Computed values

1. Ir(111), with a quarter layer of O in fcc hollows (2×2), Br atom (bonded to 2 Ir of the surface; accepting an H bond from O) of reacted HBr (split into Br (on Ir) and H (on O)), coverage 0.98 per nm²: r²SCAN on r²SCAN+rVV10 geometries (remark: other products may be lower) Bader charge of Br (ground state) -0.26 e, Bader charge of Br (with the core hole, counting its charge) 0.09 e, adsorbate's gain of Bader electrons with the core hole (which overstates the charge transfer) 0.65
2. an isolated pair of neutral O and Ca atoms, lowest electronic state found, relative to the separate atoms: scalar-relativistic ωB97M-V (remark: not checked against measurements) interaction energy (0.8 Å apart) 72.63 eV, interaction energy (0.9 Å apart) 40.92 eV, interaction energy (1 Å apart) 23.26 eV, interaction energy (1.1 Å apart) 13.02 eV, interaction energy (1.2 Å apart) 6.633 eV, interaction energy (1.3 Å apart) 2.364 eV
3. In₂O₃ (amorphous), O atom (bonded to 4 In at 2.12 to 2.24 Å), quenched sample no. 3, free of defects: HSE06 on r²SCAN geometries (remark: such values missed their lab check; a learned potential made the glass) quadrupole coupling C_Q of ¹⁷O 2.67 MHz
4. corundum (Al₂O₃), point defect Br_O, net magnetization 1 μB (q = +4), 2 μB (q = +3), metastable geometry for q = +3: HSE06 (remark: it has rearranged away from the named sites; one charge is never the lowest (negative U); the spin is unsure; an unsure charge correction; such barriers missed their lab check, and real ones can be far lower) Marcus capture barrier (electron capture at charge +4) 2.30 eV, classical capture barrier from the configuration-coordinate curves (hole capture at charge +3) 0.08 eV, Marcus capture barrier (hole capture at charge +3) 0.07 eV
5. gas-phase reaction InH2(OSiMe3) → InH + SiMe3(OH): r²SCAN-D4//PBE0-D3(BJ) (remark: not checked against measurements) reaction enthalpy at 298 K 69.3 kJ/mol
6. Si(001)-2×1 with all other surface sites capped by H, band of the rock of CH3 bonded to Si (mixed with the wag of SiH2 bonded to C and Ge; the higher in wavenumber of 2 such; 2 modes per cell) at the reacting site after the step SiH3CH3(g) → SiH2CH3* + H* (at the two atoms of one dimer (bare Ge and bare Ge)), 2.4 nm² surface cell: PBEsol (remark: the product may have lower forms) harmonic wavenumber (intensity-weighted mean) 822 cm-1
7. the gas-phase reaction Ti(MeCp)Et3 → Ti(MeCp)Et2 + Et: ωB97M(2)//PBE0-D3(BJ) bond dissociation enthalpy at 298 K 219.8 kJ/mol
8. dissociative electron attachment to gas-phase BH₂(NH₃) giving BH(NH₃)⁻ (a weakly bound complex of fragments) + H: PBE0-D3(BJ)//ωB97X-D3(BJ) (remark: not checked against measurements) thermochemical threshold energy at 0 K 4.44 eV